{"compound": "α-Al2O3 (0001) (hydroxylated, bridging OH: 15.3 nm⁻²)", "system": "Cl atom (bonded to Al; accepting 2 H bonds from O) of intact adsorbed AlCl, coverage 0.73 per nm²", "method": "PBEsol ΔSCF on r2SCAN+rVV10 geometries", "remark": "its lab check passed, but had no case like this; partly dissociated, with a bond stretched by over 18%", "core-level Cl 2p3/2 binding energy (from the vacuum level of the adsorbate-free surface, calibrated to one measured line) [eV]": 201.69}
{"compound": "CoSi2(111) without adsorbates, its outer trilayer consisting of one Co plane between two Si planes", "system": "Cl atom (bonded to Si and Co of the surface) of reacted WCl5 (split into Cl2W (on Co and Si), 2 × Cl (on Si) and Cl (on Co and Si)), coverage 0.91 per nm²", "method": "PBEsol ΔSCF on r2SCAN+rVV10 geometries", "remark": "its lab check passed, but had no case like this; other products may be lower", "core-level Cl 2p3/2 binding energy (from the Fermi level, calibrated to one measured line) [eV]": 198.71}
{"compound": "bare RuAl(110)", "system": "Cl atom (in Cl3OW; bonded to W) of reacted WOCl4 (split into Cl3OW (on Al and Ru) and Cl (on Al and Ru)), coverage 1.00 per nm²", "method": "PBEsol ΔSCF on r2SCAN+rVV10 geometries", "remark": "its lab check passed, but had no case like this; other products may be lower", "core-level Cl 2p3/2 binding energy (from the Fermi level, calibrated to one measured line) [eV]": 198.63}
{"compound": "clean NiAl(110)", "system": "Cl atom (bonded to 2 Ni and Al of the surface) of reacted ClF3 (split into Cl (on Al and Ni) and 3 × F (on Al)), coverage 1.08 per nm²", "method": "RPBE ΔSCF on r2SCAN+rVV10 geometries", "remark": "its lab check passed, but had no case like this; other products may be lower", "core-level Cl 2p3/2 binding energy (from the Fermi level, calibrated to one measured line) [eV]": 199.02}
{"compound": "bare monoclinic-phase HfO2 (001) substrate", "system": "Cl atom (bonded to Hf of the surface; accepting an H bond from O) of reacted HCl (split into Cl (on Hf) and H (on O)), coverage 0.95 per nm²", "method": "PBEsol ΔSCF on r2SCAN+rVV10 geometries", "remark": "its lab check passed, but had no case like this; the surface is metastable, as it has a lower form; other products may be lower", "core-level Cl 2p3/2 binding energy (from the vacuum level of the adsorbate-free surface, calibrated to one measured line) [eV]": 204.46}
{"compound": "clean TiN(100)", "system": "Cl atom (in C3H7Cl2Si; bonded to Si, and to Ti of the surface; one of 2 alike) of reacted Si(nPr)Cl3 (split into C3H7Cl2Si (on Ti) and Cl (on Ti)), coverage 0.86 per nm²", "method": "r2SCAN ΔSCF on r2SCAN+rVV10 geometries", "remark": "its lab check passed, but had no case like this; other products may be lower", "core-level Cl 2p3/2 binding energy (from the Fermi level, calibrated to one measured line) [eV]": 199.87}
{"compound": "gaseous aluminium trichloride dimer (Al2Cl6)", "system": "Cl atom (bonded to Al; one of 4 alike), isolated molecule", "method": "r2SCAN ΔSCF on r2SCAN+rVV10 geometries", "remark": "its lab check passed, but lacked some of these elements", "core-level Cl 2p3/2 binding energy (from the vacuum level, calibrated to one measured line) [eV]": 206.16, "core-level Cl 2p3/2 binding-energy shift (relative to Cl bonded to H in gaseous HCl) [eV]": -1.23, "initial-state part of the Cl 2p3/2 shift (relative to Cl bonded to H in gaseous HCl) [eV]": -0.14, "final-state (screening) part of the Cl 2p3/2 shift (relative to Cl bonded to H in gaseous HCl) [eV]": -1.09}
{"compound": "clean NiSi(010) surface (indexed in Pnma with b as the shortest axis)", "system": "Cl atom (in BCl2; bonded to B, and to Ni of the surface) of reacted BCl3 (split into BCl2 (on Ni and Si) and Cl (on Si)), coverage 0.89 per nm²", "method": "r2SCAN ΔSCF on r2SCAN+rVV10 geometries", "remark": "its lab check passed, but had no case like this; the thin slab distorts; the surface is metastable, as it has a lower form; other products may be lower", "core-level Cl 2p3/2 binding energy (from the Fermi level, calibrated to one measured line) [eV]": 198.61}